Calculated properties

[HSE06 hybrid DFT] Al₂O₃-on-GaN heterostructure with (0001) substrate orientation, N atom (bonded to 1 N at 1.26 Å and 2 Ga at 2.02 to 2.08 Å; 1.6 Å from the defect's centre; 5.7 Å into the GaN from the interface at the N face (000-1) of GaN) at a Ga vacancy (charge +3; 4.2 Å into the GaN from the interface at the N face (000-1) of GaN) in a stack (remark: one small model of the interface; the glass has partly ordered; atoms move off their sites): intrinsic-atomic-orbital (IAO) charge of N (ground state) = -0.36 e